crystal & symmetry & functional & result \\
\hline
Br4 Ni1 & P-3m1, No. 164 & r²SCAN+rVV10 & ρ$_{calc}$ 4.73 g/cm3; energy relative to competing phases 85 meV per atom; crystal binding energy relative to isolated atoms 2.50 eV/atom \\
Ac1 Ba2 Bi1 O6 & Fm-3m, No. 225 & HSE & ΔH$_f$ -2.30 eV/atom \\
rhodium vanadate & P2$_1$, No. 4 & HSE & calculated E$_{gap}$ 1.43 eV \\
Fe3 Pt1 Zr2 & R-3m, No. 166 & GGA-PBE & largest local moment 1.89 μ_B; magnetisation μ$_{0M}$ 0.00 T; magnitude of the spin polarisation P at the Fermi energy 0.0 %; magnetic energy difference ΔE = E$_{other}$ − E$_{FM}$ (lowest-energy other order) -34 meV per magnetic atom \\